Computed values

## (1 1 2) HgCdIn₂ surface (P4/mmm)
r²SCAN results
remark: perhaps lowered by a distortion
surface energy: 0.34 J m-2